First-principles data

[r2SCAN+rVV10] Al4Sb3As (P-43m), substitutional Re on the Al site, atomically ordered alloy: shortest Re–As bond length, q = +2 = 2.45 Å, rhenium displacement from the lattice site in the +2 charge state = 0.09 Å, shortest Re–As bond length, q = 0 = 2.44 Å, rhenium displacement from the lattice site in the 0 charge state = 0.05 Å, shortest Re–As bond length, q = -1 = 2.45 Å, rhenium displacement from the lattice site in the -1 charge state = 0.18 Å
[DFT-HSE06] monoclinic arsenic triselenide, substitutional Re on the As site, 4e Wyckoff site, 3 Se neighbours, mean distance 2.43 Å: shortest Re–As bond length, q = -1 = 2.41 Å, rhenium displacement from the lattice site in the -1 charge state = 0.74 Å
[DFT-r2SCAN] Ga7AlAs8 (F-43m), Re on Ga's site, an ordered alloy, on the 4a site with 4 As neighbours at a mean 2.46 Å: shortest Re–As bond length, q = +2 = 2.39 Å, rhenium displacement from the lattice site in the +2 charge state = 0.05 Å, shortest Re–As bond length, q = +1 = 2.41 Å, rhenium displacement from the lattice site in the +1 charge state = 0.04 Å, shortest Re–As bond length, q = 0 = 2.40 Å, rhenium displacement from the lattice site in the 0 charge state = 0.02 Å